Relaxed structures from a DFT study of Nb on Si's site at the threading edge (a-type) dislocation in SiC (P63mc)

They can include metastable forms and reference structures, such as a clean host or a free molecule. Learned potentials proposed many of the starting structures, and made any amorphous part.

The defect in the perfect supercell (C240NbSi239, charge +1), relaxed in r2SCAN:
480
Lattice="15.3883 -15.992 0 15.3883 15.992 0 0 0 10.0766" pbc="T T T"
Si 13.826 -13.272 0.005
Si 16.951 -13.272 0.005
Si 12.301 -10.64 0
Si 18.476 -10.639 0
Si 3.137 -0.007 0.005
Si 6.179 -0.002 0
Si 24.597 -0.002 0
Si 27.64 -0.007 0.005
Si 4.63 2.673 -0.001
Si 26.147 2.673 -0.001
Si 12.297 10.641 0
Si 15.388 10.645 -0.001
Si 18.48 10.641 0
Si 13.814 13.278 0.005
Si 16.963 13.278 0.005
C 13.846 -13.32 1.889
C 16.93 -13.32 1.889
C 12.308 -10.655 1.887
C 15.388 -10.656 1.886
C 18.469 -10.655 1.887
C 7.695 -7.996 1.887
C 10.771 -7.993 1.887
C 13.849 -7.992 1.887
C 16.928 -7.993 1.887
C 20.006 -7.993 1.887
C 6.158 -5.333 1.887
C 9.234 -5.33 1.887
C 12.311 -5.329 1.887
C 15.388 -5.329 1.887
C 18.466 -5.329 1.887
C 21.543 -5.33 1.887
C 24.619 -5.333 1.887
C 4.621 -2.668 1.886
C 7.697 -2.666 1.887
C 10.773 -2.665 1.887
C 13.85 -2.665 1.887
C 16.927 -2.665 1.887
C 20.003 -2.665 1.887
C 23.079 -2.666 1.887
C 26.156 -2.668 1.886
C 3.085 -0.001 1.889
C 6.162 -0.001 1.887
C 9.237 0 1.887
C 12.312 0 1.887
C 15.388 0 1.887
C 18.464 0 1.887
C 21.54 0 1.887
C 24.614 -0.001 1.887
C 27.692 -0.001 1.889
C 4.62 2.667 1.887
C 7.696 2.665 1.887
C 10.773 2.665 1.887
C 13.85 2.665 1.887
C 16.927 2.665 1.887
C 20.004 2.665 1.887
C 23.08 2.665 1.887
C 26.157 2.667 1.887
C 6.157 5.332 1.887
C 9.233 5.329 1.887
C 12.311 5.329 1.887
C 15.388 5.329 1.887
C 18.466 5.329 1.887
C 21.544 5.329 1.887
C 24.62 5.332 1.887
C 7.694 7.996 1.887
C 10.77 7.993 1.887
C 13.849 7.993 1.887
C 16.928 7.993 1.887
C 20.006 7.993 1.887
C 12.307 10.655 1.887
C 15.388 10.657 1.887
C 18.47 10.655 1.887
C 13.845 13.32 1.889
C 16.931 13.32 1.889
C 0 0 1.976
Si 15.388 -14.184 2.539
Si 13.846 -11.534 2.52
Si 16.931 -11.534 2.52
Si 9.233 -8.883 2.518
Si 12.309 -8.876 2.519
Si 15.388 -8.875 2.518
Si 18.468 -8.876 2.519
Si 21.544 -8.883 2.518
Si 7.698 -6.22 2.518
Si 10.773 -6.216 2.518
Si 13.85 -6.214 2.518
Si 16.927 -6.214 2.518
Si 20.004 -6.216 2.518
Si 23.079 -6.22 2.518
Si 6.163 -3.558 2.518
Si 9.237 -3.554 2.518
Si 12.312 -3.552 2.518
Si 15.388 -3.552 2.518
Si 18.464 -3.552 2.518
Si 21.539 -3.554 2.518
Si 24.613 -3.558 2.518
Si 1.566 -0.904 2.538
Si 4.633 -0.893 2.52
Si 7.703 -0.89 2.519
Si 10.776 -0.889 2.518
Si 13.851 -0.888 2.518
Si 16.926 -0.888 2.518
Si 20.001 -0.889 2.518
Si 23.074 -0.89 2.519
Si 26.144 -0.893 2.52
Si 29.211 -0.904 2.539
Si 3.087 1.782 2.52
Si 6.162 1.777 2.519
Si 9.237 1.776 2.518
Si 12.312 1.776 2.518
Si 15.388 1.776 2.518
Si 18.464 1.776 2.518
Si 21.54 1.776 2.518
Si 24.615 1.777 2.519
Si 27.69 1.782 2.52
Si 4.62 4.447 2.519
Si 7.696 4.442 2.518
Si 10.773 4.441 2.518
Si 13.85 4.44 2.518
Si 16.927 4.44 2.518
Si 20.004 4.441 2.518
Si 23.081 4.442 2.518
Si 26.157 4.447 2.519
Si 9.231 7.105 2.518
Si 12.309 7.104 2.518
Si 15.388 7.103 2.518
Si 18.467 7.104 2.518
Si 21.545 7.105 2.518
Si 10.766 9.766 2.519
Si 13.847 9.766 2.519
Si 16.93 9.766 2.519
Si 20.011 9.766 2.519
Si 12.299 12.426 2.52
Si 15.388 12.427 2.52
Si 18.478 12.426 2.52
C 15.388 -14.208 4.428
C 13.848 -11.543 4.412
C 16.928 -11.543 4.411
C 9.234 -8.884 4.413
C 12.31 -8.88 4.413
C 15.388 -8.88 4.413
C 18.466 -8.88 4.413
C 21.543 -8.884 4.413
C 7.696 -6.22 4.413
C 10.773 -6.218 4.413
C 13.85 -6.217 4.413
C 16.927 -6.217 4.413
C 20.004 -6.218 4.413
C 23.08 -6.22 4.413
C 6.159 -3.556 4.412
C 9.235 -3.554 4.413
C 12.312 -3.553 4.413
C 15.388 -3.553 4.413
C 18.465 -3.553 4.412
C 21.541 -3.554 4.413
C 24.618 -3.556 4.412
C 1.546 -0.893 4.428
C 4.623 -0.891 4.411
C 7.698 -0.89 4.413
C 10.774 -0.889 4.412
C 13.85 -0.888 4.412
C 16.927 -0.888 4.412
C 20.003 -0.889 4.412
C 23.078 -0.89 4.413
C 26.153 -0.891 4.411
C 29.231 -0.893 4.428
C 3.079 1.777 4.412
C 6.157 1.776 4.413
C 9.234 1.776 4.413
C 12.311 1.777 4.413
C 15.388 1.777 4.413
C 18.465 1.777 4.413
C 21.542 1.776 4.413
C 24.62 1.776 4.413
C 27.698 1.777 4.412
C 4.617 4.443 4.413
C 7.694 4.442 4.413
C 10.772 4.441 4.413
C 13.85 4.441 4.413
C 16.927 4.441 4.413
C 20.005 4.441 4.413
C 23.083 4.442 4.413
C 26.16 4.443 4.413
C 9.232 7.106 4.413
C 12.31 7.106 4.413
C 15.388 7.106 4.413
C 18.467 7.106 4.413
C 21.545 7.106 4.413
C 10.769 9.77 4.413
C 13.849 9.771 4.413
C 16.928 9.771 4.413
C 20.008 9.77 4.413
C 12.305 12.433 4.411
C 15.388 12.436 4.412
C 18.472 12.433 4.411
Si 13.842 -13.314 5.032
Si 16.935 -13.314 5.032
Si 12.306 -10.654 5.036
Si 15.388 -10.652 5.036
Si 18.47 -10.654 5.036
Si 7.695 -7.997 5.037
Si 10.771 -7.992 5.037
Si 13.849 -7.991 5.037
Si 16.928 -7.991 5.037
Si 20.006 -7.992 5.037
Si 6.159 -5.334 5.037
Si 9.235 -5.33 5.037
Si 12.311 -5.328 5.037
Si 15.388 -5.328 5.037
Si 18.465 -5.328 5.037
Si 21.542 -5.33 5.037
Si 24.618 -5.334 5.037
Si 4.624 -2.67 5.036
Si 7.699 -2.667 5.037
Si 10.774 -2.665 5.037
Si 13.85 -2.664 5.037
Si 16.926 -2.664 5.037
Si 20.002 -2.665 5.037
Si 23.077 -2.667 5.037
Si 26.153 -2.67 5.036
Si 0 0 5.04
Si 3.093 0 5.032
Si 6.165 0 5.036
Si 9.238 0 5.037
Si 12.313 0 5.037
Si 15.388 0 5.037
Si 18.464 0 5.037
Si 21.538 0 5.037
Si 24.612 0 5.036
Si 27.684 0 5.032
Si 4.623 2.669 5.036
Si 7.699 2.666 5.037
Si 10.774 2.665 5.037
Si 13.85 2.664 5.037
Si 16.927 2.664 5.037
Si 20.003 2.665 5.037
Si 23.078 2.666 5.037
Si 26.154 2.669 5.036
Si 6.158 5.333 5.037
Si 9.234 5.329 5.037
Si 12.311 5.328 5.037
Si 15.388 5.328 5.037
Si 18.466 5.328 5.037
Si 21.543 5.329 5.037
Si 24.618 5.333 5.037
Si 7.694 7.995 5.037
Si 10.77 7.992 5.037
Si 13.849 7.991 5.037
Si 16.928 7.991 5.037
Si 20.007 7.992 5.037
Si 12.306 10.653 5.036
Si 15.388 10.653 5.036
Si 18.47 10.653 5.036
Si 13.842 13.313 5.032
Si 16.935 13.313 5.032
C 13.845 -13.313 6.919
C 16.932 -13.313 6.919
C 12.308 -10.655 6.924
C 15.388 -10.656 6.925
C 18.468 -10.655 6.924
C 7.695 -7.996 6.925
C 10.771 -7.993 6.925
C 13.849 -7.993 6.925
C 16.927 -7.993 6.925
C 20.006 -7.993 6.925
C 6.158 -5.332 6.925
C 9.234 -5.33 6.925
C 12.311 -5.329 6.925
C 15.388 -5.329 6.925
C 18.465 -5.329 6.925
C 21.543 -5.33 6.925
C 24.619 -5.332 6.925
C 4.621 -2.668 6.925
C 7.697 -2.666 6.925
C 10.773 -2.665 6.925
C 13.85 -2.665 6.925
C 16.927 -2.665 6.925
C 20.003 -2.665 6.925
C 23.08 -2.666 6.925
C 26.156 -2.668 6.925
C 3.092 -0.003 6.918
C 6.162 -0.001 6.924
C 9.237 -0.001 6.925
C 12.312 0 6.925
C 15.388 0 6.925
C 18.464 0 6.925
C 21.54 -0.001 6.925
C 24.614 -0.001 6.924
C 27.685 -0.003 6.919
C 4.62 2.667 6.926
C 7.696 2.665 6.925
C 10.773 2.665 6.925
C 13.85 2.665 6.925
C 16.927 2.665 6.925
C 20.004 2.665 6.925
C 23.08 2.665 6.925
C 26.157 2.667 6.927
C 6.157 5.332 6.925
C 9.233 5.33 6.925
C 12.311 5.329 6.925
C 15.388 5.329 6.925
C 18.466 5.329 6.925
C 21.544 5.33 6.925
C 24.62 5.332 6.925
C 7.694 7.996 6.925
C 10.77 7.993 6.925
C 13.849 7.993 6.925
C 16.928 7.993 6.925
C 20.007 7.993 6.925
C 12.307 10.655 6.924
C 15.388 10.657 6.926
C 18.47 10.655 6.924
C 13.84 13.315 6.919
C 16.937 13.315 6.919
C 0 0 6.963
Si 1.577 0.91 7.519
Si 29.201 0.91 7.519
Si 15.388 14.172 7.519
Si 12.3 -12.425 7.555
Si 15.388 -12.428 7.551
Si 18.477 -12.425 7.555
Si 10.767 -9.766 7.556
Si 13.847 -9.765 7.556
Si 16.93 -9.765 7.556
Si 20.01 -9.766 7.556
Si 9.232 -7.105 7.556
Si 12.31 -7.104 7.556
Si 15.388 -7.103 7.556
Si 18.467 -7.104 7.556
Si 21.544 -7.105 7.556
Si 4.621 -4.448 7.556
Si 7.697 -4.443 7.556
Si 10.773 -4.441 7.556
Si 13.85 -4.44 7.556
Si 16.927 -4.44 7.556
Si 20.003 -4.441 7.556
Si 23.079 -4.443 7.556
Si 26.155 -4.448 7.556
Si 3.087 -1.782 7.551
Si 6.163 -1.778 7.556
Si 9.237 -1.777 7.556
Si 12.312 -1.776 7.556
Si 15.388 -1.776 7.556
Si 18.464 -1.776 7.556
Si 21.539 -1.777 7.556
Si 24.614 -1.778 7.556
Si 27.69 -1.782 7.551
Si 4.633 0.891 7.555
Si 7.703 0.889 7.556
Si 10.776 0.888 7.556
Si 13.851 0.888 7.556
Si 16.926 0.888 7.556
Si 20.001 0.888 7.556
Si 23.074 0.889 7.556
Si 26.143 0.891 7.555
Si 6.162 3.557 7.556
Si 9.237 3.553 7.556
Si 12.312 3.552 7.556
Si 15.388 3.552 7.556
Si 18.465 3.552 7.556
Si 21.54 3.553 7.556
Si 24.614 3.557 7.556
Si 7.697 6.22 7.556
Si 10.772 6.216 7.556
Si 13.85 6.214 7.556
Si 16.927 6.214 7.556
Si 20.005 6.216 7.556
Si 23.08 6.22 7.556
Si 9.232 8.882 7.556
Si 12.308 8.876 7.556
Si 15.388 8.876 7.556
Si 18.469 8.876 7.556
Si 21.545 8.882 7.556
Si 13.844 11.533 7.555
Si 16.933 11.533 7.555
C 15.388 -12.432 9.449
C 3.083 -1.78 9.449
C 27.694 -1.78 9.449
C 1.672 0.965 9.406
C 29.106 0.965 9.406
C 15.388 14.062 9.406
C 12.293 -12.413 9.451
C 18.484 -12.413 9.451
C 10.765 -9.764 9.45
C 13.848 -9.767 9.451
C 16.929 -9.767 9.451
C 20.012 -9.764 9.45
C 9.231 -7.105 9.451
C 12.31 -7.105 9.451
C 15.388 -7.104 9.451
C 18.467 -7.105 9.451
C 21.545 -7.105 9.451
C 4.62 -4.447 9.451
C 7.696 -4.442 9.451
C 10.773 -4.441 9.451
C 13.85 -4.441 9.451
C 16.927 -4.441 9.451
C 20.004 -4.441 9.451
C 23.081 -4.443 9.451
C 26.157 -4.447 9.451
C 6.161 -1.778 9.451
C 9.236 -1.777 9.451
C 12.312 -1.777 9.451
C 15.388 -1.776 9.451
C 18.465 -1.777 9.451
C 21.541 -1.777 9.451
C 24.616 -1.778 9.451
C 4.647 0.891 9.451
C 7.706 0.889 9.45
C 10.776 0.888 9.451
C 13.851 0.888 9.451
C 16.926 0.888 9.451
C 20 0.888 9.451
C 23.071 0.889 9.45
C 26.13 0.891 9.451
C 6.162 3.557 9.451
C 9.236 3.553 9.451
C 12.312 3.552 9.451
C 15.388 3.552 9.451
C 18.465 3.552 9.451
C 21.541 3.553 9.451
C 24.615 3.557 9.451
C 7.696 6.22 9.451
C 10.771 6.215 9.451
C 13.849 6.215 9.451
C 16.927 6.215 9.451
C 20.005 6.215 9.451
C 23.08 6.22 9.451
C 9.232 8.883 9.451
C 12.306 8.873 9.45
C 15.388 8.876 9.451
C 18.47 8.873 9.45
C 21.544 8.883 9.451
C 13.837 11.521 9.451
C 16.94 11.521 9.451
Nb 0.001 0 10.01
Si 15.388 -10.644 10.075
Si 7.695 -7.996 10.075
Si 10.769 -7.988 10.075
Si 13.849 -7.988 10.075
Si 16.928 -7.988 10.075
Si 20.008 -7.988 10.075
Si 6.161 -5.335 10.075
Si 9.235 -5.329 10.075
Si 12.312 -5.327 10.075
Si 15.388 -5.327 10.075
Si 18.465 -5.327 10.075
Si 21.541 -5.329 10.075
Si 24.615 -5.335 10.075
Si 4.631 -2.674 10.075
Si 7.702 -2.668 10.075
Si 10.775 -2.665 10.075
Si 13.851 -2.664 10.075
Si 16.926 -2.664 10.075
Si 20.001 -2.665 10.075
Si 23.075 -2.668 10.075
Si 26.145 -2.674 10.075
Si 9.242 -0.001 10.075
Si 12.314 0 10.075
Si 15.388 0 10.075
Si 18.462 0 10.075
Si 21.534 -0.001 10.075
Si 7.701 2.666 10.075
Si 10.775 2.664 10.075
Si 13.85 2.664 10.075
Si 16.926 2.664 10.075
Si 20.002 2.664 10.075
Si 23.075 2.666 10.075
Si 6.16 5.335 10.075
Si 9.234 5.329 10.075
Si 12.311 5.327 10.075
Si 15.388 5.327 10.075
Si 18.466 5.327 10.075
Si 21.543 5.329 10.075
Si 24.617 5.335 10.075
Si 7.694 7.996 10.075
Si 10.768 7.988 10.075
Si 13.848 7.988 10.075
Si 16.929 7.988 10.075
Si 20.009 7.988 10.075

The defect in the perfect supercell (C240NbSi239, charge +1), relaxed in r2SCAN:
480
Lattice="15.3883 -15.992 0 15.3883 15.992 0 0 0 10.0766" pbc="T T T"
Si 13.839 -13.321 0.001
Si 16.927 -13.283 0.026
Si 12.306 -10.656 -0.001
Si 15.383 -10.645 0
Si 18.47 -10.645 0
Si 6.16 -5.337 -0.001
Si 4.628 -2.678 0
Si 3.115 -0.022 0.026
Si 6.172 -0.004 0
Si 9.241 -0.001 -0.001
Si 24.613 -0.001 -0.001
Si 27.682 -0.004 0
Si 30.739 -0.022 0.026
Si 4.626 2.671 0.001
Si 7.701 2.667 0
Si 26.153 2.666 0
Si 6.16 5.336 -0.001
Si 9.235 5.331 -0.001
Si 24.619 5.331 -0.001
Si 16.927 7.992 -0.001
Si 20.006 7.992 -0.001
Si 12.305 10.655 -0.001
Si 15.386 10.654 0
Si 18.468 10.654 0
Si 13.837 13.314 0
Si 16.927 13.315 0.001
C 13.847 -13.325 1.887
C 16.927 -13.315 1.903
C 12.309 -10.66 1.888
C 15.385 -10.655 1.886
C 18.469 -10.655 1.886
C 7.695 -7.998 1.887
C 10.771 -7.996 1.887
C 13.848 -7.992 1.887
C 16.927 -7.992 1.887
C 20.006 -7.992 1.887
C 6.157 -5.334 1.887
C 9.234 -5.332 1.887
C 12.311 -5.329 1.887
C 15.388 -5.328 1.887
C 18.466 -5.328 1.887
C 21.543 -5.329 1.887
C 24.62 -5.332 1.887
C 4.621 -2.672 1.886
C 7.697 -2.667 1.887
C 10.773 -2.665 1.887
C 13.85 -2.664 1.887
C 16.927 -2.664 1.887
C 20.004 -2.664 1.887
C 23.08 -2.665 1.887
C 26.157 -2.667 1.887
C 3.087 -0.006 1.903
C 6.163 -0.001 1.886
C 9.237 0 1.887
C 12.313 0.001 1.887
C 15.389 0.001 1.887
C 18.465 0.001 1.887
C 21.541 0.001 1.887
C 24.617 0 1.887
C 27.691 -0.001 1.886
C 30.766 -0.006 1.903
C 4.619 2.667 1.887
C 7.696 2.665 1.888
C 10.773 2.665 1.887
C 13.85 2.666 1.887
C 16.927 2.666 1.887
C 20.004 2.666 1.887
C 23.081 2.665 1.887
C 26.158 2.665 1.888
C 6.156 5.332 1.888
C 9.233 5.33 1.887
C 12.311 5.33 1.887
C 15.388 5.33 1.887
C 18.466 5.33 1.887
C 21.543 5.33 1.887
C 24.621 5.33 1.887
C 7.694 7.996 1.887
C 10.771 7.994 1.887
C 13.849 7.994 1.887
C 16.927 7.995 1.888
C 20.005 7.994 1.887
C 12.308 10.658 1.887
C 15.387 10.659 1.888
C 18.467 10.659 1.888
C 13.845 13.32 1.886
C 16.927 13.323 1.887
Si 15.38 -14.211 2.516
Si 13.846 -11.544 2.518
Si 16.927 -11.528 2.515
Si 9.233 -8.885 2.518
Si 12.309 -8.881 2.518
Si 15.386 -8.874 2.518
Si 18.468 -8.874 2.518
Si 21.545 -8.881 2.518
Si 7.697 -6.222 2.518
Si 10.773 -6.218 2.518
Si 13.849 -6.214 2.518
Si 16.927 -6.213 2.518
Si 20.005 -6.214 2.518
Si 23.081 -6.218 2.518
Si 6.163 -3.561 2.518
Si 9.238 -3.556 2.518
Si 12.313 -3.552 2.518
Si 15.389 -3.551 2.518
Si 18.465 -3.551 2.518
Si 21.541 -3.552 2.518
Si 24.616 -3.556 2.518
Si 1.539 -0.898 2.516
Si 4.636 -0.9 2.515
Si 7.704 -0.892 2.518
Si 10.777 -0.889 2.518
Si 13.851 -0.887 2.518
Si 16.927 -0.887 2.518
Si 20.002 -0.887 2.518
Si 23.077 -0.889 2.518
Si 26.149 -0.892 2.518
Si 29.218 -0.9 2.515
Si 3.085 1.781 2.516
Si 6.162 1.777 2.518
Si 9.238 1.777 2.518
Si 12.313 1.777 2.518
Si 15.389 1.777 2.518
Si 18.465 1.777 2.518
Si 21.541 1.777 2.518
Si 24.616 1.777 2.518
Si 27.692 1.777 2.518
Si 4.62 4.448 2.518
Si 7.697 4.444 2.519
Si 10.773 4.442 2.518
Si 13.85 4.441 2.518
Si 16.927 4.441 2.518
Si 20.004 4.441 2.518
Si 23.081 4.442 2.518
Si 26.157 4.444 2.519
Si 9.233 7.107 2.518
Si 12.31 7.106 2.518
Si 15.388 7.105 2.519
Si 18.466 7.105 2.519
Si 21.544 7.106 2.518
Si 10.768 9.77 2.518
Si 13.847 9.768 2.518
Si 16.927 9.768 2.519
Si 20.007 9.769 2.518
Si 12.302 12.431 2.518
Si 15.385 12.431 2.518
Si 18.469 12.431 2.518
C 15.386 -14.214 4.413
C 13.849 -11.548 4.414
C 16.927 -11.529 4.403
C 9.234 -8.885 4.413
C 12.311 -8.883 4.413
C 15.387 -8.877 4.412
C 18.467 -8.877 4.412
C 21.543 -8.883 4.413
C 7.697 -6.222 4.412
C 10.773 -6.219 4.413
C 13.849 -6.216 4.412
C 16.927 -6.215 4.412
C 20.005 -6.216 4.412
C 23.081 -6.219 4.413
C 6.161 -3.559 4.412
C 9.236 -3.555 4.412
C 12.312 -3.553 4.412
C 15.389 -3.552 4.412
C 18.465 -3.552 4.412
C 21.542 -3.553 4.412
C 24.617 -3.555 4.412
C 1.539 -0.892 4.413
C 4.635 -0.899 4.403
C 7.701 -0.891 4.412
C 10.775 -0.889 4.412
C 13.851 -0.888 4.412
C 16.927 -0.887 4.412
C 20.003 -0.888 4.412
C 23.078 -0.889 4.412
C 26.152 -0.891 4.412
C 29.219 -0.9 4.402
C 3.08 1.778 4.413
C 6.157 1.776 4.414
C 9.235 1.776 4.413
C 12.312 1.777 4.413
C 15.388 1.777 4.413
C 18.465 1.777 4.413
C 21.542 1.777 4.413
C 24.619 1.776 4.413
C 27.697 1.776 4.414
C 4.616 4.444 4.414
C 7.694 4.442 4.413
C 10.772 4.442 4.413
C 13.849 4.442 4.413
C 16.927 4.442 4.413
C 20.004 4.442 4.413
C 23.082 4.442 4.413
C 26.16 4.442 4.413
C 9.232 7.107 4.413
C 12.31 7.107 4.413
C 15.388 7.107 4.413
C 18.466 7.107 4.413
C 21.544 7.107 4.413
C 10.768 9.77 4.412
C 13.848 9.771 4.413
C 16.927 9.772 4.413
C 20.006 9.771 4.413
C 12.304 12.433 4.412
C 15.386 12.436 4.414
C 18.468 12.436 4.414
Si 13.84 -13.322 5.035
Si 16.927 -13.302 4.993
Si 12.306 -10.657 5.036
Si 15.382 -10.647 5.034
Si 18.472 -10.647 5.034
Si 7.695 -7.998 5.037
Si 10.771 -7.995 5.037
Si 13.846 -7.989 5.036
Si 16.927 -7.988 5.036
Si 20.007 -7.989 5.036
Si 6.16 -5.338 5.036
Si 9.235 -5.332 5.037
Si 12.311 -5.328 5.037
Si 15.388 -5.326 5.036
Si 18.466 -5.326 5.036
Si 21.543 -5.328 5.037
Si 24.619 -5.332 5.037
Si 4.626 -2.678 5.034
Si 7.701 -2.669 5.036
Si 10.775 -2.665 5.037
Si 13.851 -2.663 5.037
Si 16.927 -2.663 5.037
Si 20.003 -2.663 5.037
Si 23.078 -2.665 5.036
Si 26.153 -2.669 5.036
Si 3.099 -0.013 4.993
Si 6.171 -0.002 5.034
Si 9.241 0 5.036
Si 12.314 0.001 5.037
Si 15.389 0.001 5.037
Si 18.465 0.001 5.037
Si 21.539 0.001 5.037
Si 24.613 0 5.036
Si 27.683 -0.002 5.034
Si 30.754 -0.013 4.993
Si 4.625 2.67 5.035
Si 7.7 2.667 5.036
Si 10.775 2.666 5.037
Si 13.851 2.665 5.037
Si 16.927 2.665 5.037
Si 20.003 2.665 5.037
Si 23.079 2.666 5.037
Si 26.153 2.667 5.036
Si 6.16 5.335 5.036
Si 9.235 5.331 5.037
Si 12.312 5.33 5.037
Si 15.388 5.329 5.037
Si 18.465 5.329 5.037
Si 21.542 5.33 5.037
Si 24.619 5.331 5.037
Si 7.695 7.997 5.037
Si 10.771 7.993 5.037
Si 13.849 7.992 5.037
Si 16.927 7.992 5.037
Si 20.005 7.992 5.037
Si 12.306 10.654 5.036
Si 15.387 10.654 5.036
Si 18.467 10.654 5.037
Si 13.84 13.314 5.034
Si 16.927 13.316 5.035
C 13.844 -13.324 6.928
C 16.927 -13.195 6.884
C 12.308 -10.658 6.926
C 15.378 -10.636 6.924
C 18.476 -10.636 6.924
C 7.696 -7.999 6.925
C 10.771 -7.995 6.925
C 13.846 -7.986 6.925
C 16.927 -7.988 6.925
C 20.008 -7.986 6.925
C 6.162 -5.339 6.925
C 9.235 -5.332 6.925
C 12.31 -5.327 6.925
C 15.388 -5.327 6.925
C 18.466 -5.327 6.925
C 21.544 -5.327 6.925
C 24.619 -5.332 6.925
C 4.633 -2.688 6.924
C 7.701 -2.669 6.925
C 10.775 -2.665 6.925
C 13.851 -2.664 6.925
C 16.927 -2.663 6.925
C 20.003 -2.664 6.925
C 23.079 -2.665 6.925
C 26.153 -2.669 6.925
C 3.192 -0.067 6.884
C 30.661 -0.067 6.884
C 6.183 -0.004 6.924
C 9.243 -0.001 6.925
C 12.315 0 6.925
C 15.389 0.001 6.925
C 18.465 0.001 6.925
C 21.539 0 6.925
C 24.61 -0.001 6.925
C 27.671 -0.004 6.924
C 4.621 2.668 6.928
C 7.699 2.666 6.926
C 10.774 2.665 6.926
C 13.85 2.665 6.925
C 16.927 2.665 6.925
C 20.003 2.665 6.925
C 23.08 2.665 6.926
C 26.155 2.666 6.926
C 6.158 5.334 6.926
C 9.234 5.331 6.925
C 12.311 5.33 6.926
C 15.388 5.33 6.926
C 18.466 5.33 6.926
C 21.543 5.33 6.926
C 24.62 5.331 6.925
C 7.694 7.997 6.925
C 10.77 7.993 6.925
C 13.848 7.993 6.926
C 16.927 7.993 6.926
C 20.006 7.993 6.926
C 12.304 10.653 6.925
C 15.386 10.656 6.926
C 18.468 10.656 6.926
C 13.832 13.304 6.924
C 16.927 13.32 6.928
Si 12.297 -12.431 7.558
Si 15.357 -12.393 7.561
Si 18.497 -12.393 7.561
Si 10.766 -9.769 7.557
Si 13.837 -9.755 7.557
Si 16.927 -9.757 7.557
Si 20.017 -9.755 7.557
Si 9.233 -7.108 7.557
Si 12.307 -7.101 7.557
Si 15.386 -7.1 7.556
Si 18.467 -7.1 7.556
Si 21.547 -7.101 7.557
Si 4.626 -4.462 7.557
Si 7.699 -4.447 7.557
Si 10.773 -4.441 7.556
Si 13.849 -4.439 7.556
Si 16.927 -4.438 7.556
Si 20.004 -4.439 7.556
Si 23.081 -4.441 7.556
Si 26.155 -4.447 7.556
Si 3.101 -1.827 7.561
Si 6.169 -1.785 7.557
Si 9.24 -1.778 7.556
Si 12.314 -1.776 7.556
Si 15.389 -1.775 7.556
Si 18.465 -1.775 7.556
Si 21.54 -1.776 7.556
Si 24.614 -1.778 7.556
Si 27.685 -1.785 7.557
Nb 1.539 0.888 7.554
Si 4.671 0.892 7.561
Si 7.716 0.89 7.557
Si 10.78 0.889 7.557
Si 13.853 0.889 7.557
Si 16.927 0.889 7.557
Si 20.001 0.889 7.557
Si 23.073 0.889 7.557
Si 26.138 0.89 7.557
Si 29.183 0.892 7.561
Si 6.169 3.561 7.558
Si 9.239 3.556 7.557
Si 12.313 3.554 7.557
Si 15.389 3.553 7.557
Si 18.465 3.553 7.557
Si 21.54 3.554 7.557
Si 24.614 3.556 7.557
Si 7.699 6.222 7.557
Si 10.773 6.218 7.557
Si 13.85 6.216 7.557
Si 16.927 6.216 7.557
Si 20.004 6.216 7.557
Si 23.081 6.218 7.557
Si 9.233 8.884 7.557
Si 12.308 8.877 7.557
Si 15.388 8.877 7.557
Si 18.466 8.877 7.557
Si 21.546 8.877 7.557
Si 13.84 11.53 7.557
Si 16.927 11.533 7.558
Si 15.364 14.165 7.561
C 12.307 -12.436 9.452
C 15.385 -12.431 9.454
C 18.469 -12.431 9.454
C 10.77 -9.772 9.451
C 13.845 -9.767 9.451
C 16.927 -9.768 9.451
C 20.009 -9.767 9.451
C 9.232 -7.108 9.451
C 12.309 -7.105 9.451
C 15.387 -7.105 9.451
C 18.466 -7.105 9.451
C 21.545 -7.105 9.451
C 4.619 -4.449 9.451
C 7.695 -4.444 9.451
C 10.772 -4.441 9.451
C 13.849 -4.44 9.451
C 16.927 -4.44 9.451
C 20.005 -4.441 9.451
C 23.082 -4.441 9.451
C 26.158 -4.444 9.451
C 3.082 -1.784 9.454
C 6.159 -1.779 9.451
C 9.235 -1.777 9.451
C 12.312 -1.776 9.451
C 15.388 -1.776 9.451
C 18.465 -1.776 9.451
C 21.542 -1.776 9.451
C 24.619 -1.777 9.451
C 27.695 -1.779 9.451
C 4.625 0.887 9.454
C 7.701 0.889 9.451
C 10.775 0.889 9.451
C 13.851 0.889 9.451
C 16.927 0.889 9.451
C 20.003 0.889 9.451
C 23.079 0.889 9.451
C 26.153 0.889 9.451
C 29.229 0.887 9.454
C 6.159 3.556 9.452
C 9.235 3.554 9.451
C 12.312 3.554 9.451
C 15.389 3.554 9.451
C 18.465 3.554 9.451
C 21.542 3.554 9.451
C 24.619 3.554 9.451
C 7.696 6.22 9.451
C 10.772 6.218 9.451
C 13.85 6.218 9.451
C 16.927 6.218 9.451
C 20.004 6.218 9.451
C 23.082 6.218 9.451
C 9.233 8.884 9.451
C 12.309 8.881 9.451
C 15.388 8.881 9.451
C 18.466 8.881 9.451
C 21.544 8.881 9.451
C 13.847 11.543 9.451
C 16.927 11.545 9.452
C 15.383 14.208 9.454
C 1.539 0.888 9.568
Si 7.695 -7.998 10.075
Si 10.771 -7.994 10.075
Si 13.847 -7.988 10.075
Si 16.927 -7.987 10.075
Si 20.007 -7.988 10.075
Si 9.236 -5.332 10.075
Si 12.311 -5.328 10.075
Si 15.388 -5.326 10.075
Si 18.466 -5.326 10.075
Si 21.543 -5.328 10.075
Si 24.618 -5.332 10.075
Si 7.702 -2.669 10.075
Si 10.775 -2.665 10.075
Si 13.851 -2.663 10.075
Si 16.927 -2.663 10.075
Si 20.003 -2.663 10.075
Si 23.078 -2.665 10.075
Si 26.152 -2.669 10.075
Si 12.314 0 10.075
Si 15.389 0.001 10.075
Si 18.465 0.001 10.075
Si 21.54 0 10.075
Si 10.775 2.665 10.075
Si 13.851 2.665 10.075
Si 16.927 2.665 10.075
Si 20.003 2.665 10.075
Si 23.078 2.665 10.075
Si 12.311 5.329 10.075
Si 15.388 5.329 10.075
Si 18.465 5.329 10.075
Si 21.542 5.329 10.075
Si 7.695 7.998 10.075
Si 10.771 7.994 10.075
Si 13.848 7.992 10.075
